First-principles data

Lu2Sn2O7 (C2/m) by DFT-HSE06 => volume 15.5 A^3/atom